Simulation summary

formula, space group, system, functional, remark, valence band maximum below the vacuum level [eV]
wurtzite MgTe, P63mc, "(10-10) surface, 16.0 Å film", DFT (PBE), -, 5.82
InGaSe2, R3m, "sheet, 3 layers", DFT-LDA, doubtful, 5.79
rhombohedral NaAgClBr, "R3m, no. 160", "(11-20) facet, slab thickness = 4.1 Å", DFT-LDA, -, 5.99
Mg4ZnO5, -, "(100)-oriented film, around 13 Å thick, {211} surface in the parent cubic setting, substitutional Sn on the outermost Mg sites", DFT (PBEsol), -, 5.20
monoclinic LaTaO4, "P2/c, no. 13", "(010) facet, slab thickness = 17.0 Å", vdW-DF-cx, -, 6.83
alpha-MgCl2, -, "2D slab, 3 monolayers", HSE06 hybrid DFT, -, 9.07
Al2TeSe, -, sheet, HSEsol, doubtful, 5.85
MgZnO2, -, "(110) film, about 8 Å thick ({100} on the underlying cubic axes)", DFT (PBEsol), -, 4.57